First-principles data

Crystal; Space group; Case; Method; Remark; Result
SiC; P6₃mc; one Ge atom in place of C at a (4,4) stacking fault (quadruple Shockley type) on the (0001) plane, 4H polytype, Zhdanov stacking sequence running towards the silicon face, in the 0 charge state; r2SCAN (VASP); -; "Bader charge of Ge (on the site nearest the fault plane) -1.9 e; shortest Ge-Si distance (on the site nearest the fault plane) 2.159 Å; displacement of Ge off its site (on the site nearest the fault plane) 0.00 Å; Bader charge of Ge (far from the fault) -1.9 e; shortest Ge-Si distance (far from the fault) 2.163 Å; displacement of Ge off its site (far from the fault) 0.02 Å"
hydroxylated α-Al₂O₃(0001) termination with 15.3 μ-OH/nm²; -; Ge atom (bonded to 4 F, and to O of the surface) of intact adsorbed GeF4, areal coverage of 0.73 per square nanometer; r2SCAN on r2SCAN+rVV10 geometries; -; Bader charge of Ge (ground state) 2.68 e
GeO₂(110) (rutile, fluorinated, 5.6 terminal F nm⁻² + 5.6 bridging F nm⁻²); -; "surface Ge atom (bonded to F and 5 O; 1.7 Å below the surface's top heavy atom; one of 6 alike)"; r2SCAN on r2SCAN+rVV10 geometries; -; "Bader charge of Ge (ground state) 2.60 e; Bader charge of Ge (with the core hole, counting its charge) 2.88 e"
bare Ge(100), with buckled dimers (p(2×2)); -; "surface Ge atom (bonded to 3 Ge, and to Ga of the adsorbate; 0.3 Å below the adsorbate-free surface's top heavy atom) beside reacted GaMe3 (split into C2H6Ga (on Ge) and CH3 (on Ge)), coverage 0.78 per nm²"; r2SCAN on r2SCAN+rVV10 geometries; other products may be lower; "Bader charge of Ge (ground state) -0.14 e; Bader charge of Ge (with the core hole, counting its charge) -0.45 e"